Calculated properties

Q: What does r²SCAN give for BeO (wurtzite), Mg content 16.7% of cation sites (zero stress, single Be40Mg8O48 SQS, homogeneous polarization switching via the nonpolar h-BN-like phase)?
A: The P_s along c (ΔP/2) is 111.2 μC/cm2.

Q: What does r²SCAN give for ZnS (wurtzite), Mg content 8.33% of cation sites (zero stress, single Zn44Mg4S48 SQS, homogeneous polarization switching via the nonpolar h-BN-like phase)?
A: The P_s along c (ΔP/2) is 62.8 μC/cm2.